Computed values

monoclinic HfO2 (P21/c), Si_Hf–Ti_Hf complex, charge -1, spin 1/2, about C1 symmetry, nucleus: O with 1 Ti at 2.07 Å and 3 Hf at 2.17 to 2.26 Å, 2.07 Å from the atom with the most spin | r2SCAN on HSE06 geometries (remark: in a test radical the isotropic part was over 25% off the all-electron value) | isotropic part of the ¹⁷O hyperfine tensor: 1.56 MHz | ¹⁷O dipolar hyperfine coupling T (A∥ = a_iso + 2T): -1.43 MHz
sapphire (Al2O3), Ag_Al defect, charge +1, spin 1/2, about C1 symmetry, nucleus: O with 3 Al at 1.91 to 2.06 Å and 1 Ag at 2.00 Å, 2.0 Å from the atom with the most spin | PBEsol on HSE06 geometries | isotropic part of the ¹⁷O hyperfine tensor: -11.1 MHz | ¹⁷O dipolar hyperfine coupling T (A∥ = a_iso + 2T): -6.02 MHz | oxygen-17 quadrupole coupling constant (QCC): -6.36 MHz | local spin population from Voronoi analysis: 0.032 electrons